Calculated properties

[DFT-r2SCAN] Ga2Al2AsSb3 [Cm], neutral Ga-on-Sb antisite (site 6 of 6), 48-atom cell: avg. 1NN radial relaxation around the defect (+ outward, − inward) = -0.152 Å, maximum host-atom displacement = 0.166 Å
[HISS+SOC] SrLaAgIn, (110) slab, approximately 8 Å thick: calculated E_g = 0.00 eV
[HSEsol] TiVO4 [C2221], (110) surface, 9.2 Å film: calculated E_g = 1.67 eV
[PET-OMAD-S (machine-learned potential)] In3GaScAlP6 [C2]: atomic volume = 23.6 Å3/atom
[r²SCAN+SOC] HfPtPd₂(001) surface [Cmcm], 6.9 Å slab: electron work function = 5.03 eV
[PET-OMat-S+D3(BJ) (machine-learned potential)] Y₂O₂BrI [P4mm], neutral vacancy on the Br sublattice (VBr), pure-element reservoirs, 48-atom supercell: formation energy = 3.58 eV
[r²SCAN+D3(BJ)+SOC] InGeTe3 [P21/m], (010) surface, 8.5 Å film: electron work function = 5.16 eV
[DFT-PBEsol] Ta₆Cr₅Mn(001) surface [Immm], 6.5 Å slab: electron work function = 4.80 eV
[DFT-PBEsol] Co₅Se₈ [F-43m]: K_0 = 73 GPa
[DFT-PBEsol] calcium peroxide (CaO₂) [Immm], (001)-oriented surface, 6.8 Å slab: CBM depth below vacuum = 2.13 eV
[DFT-HSE06] NiGaF₆(10-10) surface [R-3], 4.2 Å slab: calculated E_g = 3.39 eV
[DFT-PBEsol] Cs2CuMnI6 [I4/mmm]: ΔE_f = -0.96 eV/atom
[DFT-PBEsol] Mg4Pd5Bi4 [R3m], In substituting for Mg (13-fold site), 25% In: DOS within ~0.4 eV of E_F = 0.337 states/eV per atom
[TASK] MgAsP [Pna21]: electron effective mass = 0.52 m₀
[DFT-HSE06] Ag3SbTe4 [Pmn21], Sn substituting for Sb, 1 in 4 (remark: doubtful: it includes the strain energy of another functional's geometry): substitution energy = -0.40 eV
[MS-B86bl] SrAg₃Ga [I4mm] (remark: doubtful: it includes the strain energy of another functional's geometry): ΔE_f = -0.25 eV/atom
[DFT-r2SCAN] Au₂Sb(11-20) surface [P6₃/mmc], 4.2 Å slab: mean distance to the closest neighbouring atom = 2.650 Å, z_max − z_min of the slab's atomic positions = 2.844 Å, shortest nearest-neighbor distance = 2.619 Å
[DD-r²SCANH] Zn4S3Se [Cm], neutral S vacancy (site 1 of 6), 32-atom cell: calculated width of the largest electronic gap close to E_F = 2.710 eV, calculated electronic gap between occupied and empty levels = 2.710 eV
[DFT-PBEsol] Hf₂TaNb₃W₂Si₄ [Pm]: atomic volume = 16.0 Å3/atom
[DFT (LDA)] PdZn3 [Pm-3m], (111) surface, 6.6 Å film: calculated E_g = 0.00 eV
[WC] Pt2PdNi3 [P3m1], (11-20) surface, 5.3 Å film: DOS within ~0.2 eV of E_F = 1.853 states/eV per atom, spin polarisation in the vicinity of the Fermi level = -66.46 %, max. atomic spin moment m_s = 0.966 μB
[vdW-DF3-opt2] Au₃AgSn₂(100) surface [Cmcm], 12.0 Å slab: DOS within ~0.2 eV of E_F = 0.320 states/eV per atom
[HISS] YSeO₃F(010) surface [P2₁/m], 14.0 Å slab: CBM depth below vacuum = 1.90 eV
[HSEsol] SrPd₂InSn, (100) slab, thickness ≈ 9 Å, indices referred to the ordered cell, Pb substituted for the outermost Sn: DOS within ~0.2 eV of E_F = 0.484 states/eV per atom
[DFT-PBEsol] VW, (001) slab, ≈9-Å-thick layer, film plane {110} in the underlying cubic frame, outermost V exchanged for Ti: DOS within ~0.2 eV of E_F = 1.055 states/eV per atom
[DFT-HSE06] Ba₂AuO₂F [R-3m]: Hill-averaged shear modulus G_H = 11.87 GPa, Young's modulus (Voigt–Reuss–Hill average) = 32.80 GPa, elastic stiffness constant C11 = 75.00 GPa, elastic stiffness constant C12 = 52.46 GPa, elastic stiffness constant C13 = 34.10 GPa, elastic stiffness constant C33 = 48.91 GPa
[r²SCAN+D3(BJ)] SrAsF [Cmcm]: atomic volume = 20.3 Å3/atom
[r²SCAN-L] WMo [R3], neutral Mo vacancy (12-fold site), 32-atom cell: DOS within ~0.4 eV of E_F = 0.600 states/eV per atom
[DFT-PBEsol] CaRuIrSi₂(100) surface [I-4m2], 6.2 Å slab: DOS within ~0.2 eV of E_F = 0.645 states/eV per atom
[r²SCAN+D3(BJ)] ScBiTe3 [R3m]: calculated E_g = 1.00 eV
[HSE03] Sr₂NiGe [R3m], Si replacing Ge (SiGe), sublattice concentration 1/7: DOS within ~0.4 eV of E_F = 0.674 states/eV per atom
[r²SCAN+SOC] SrAuSi [P-6m2], Pb substituting for Si, 1 in 8: substitution energy = 0.27 eV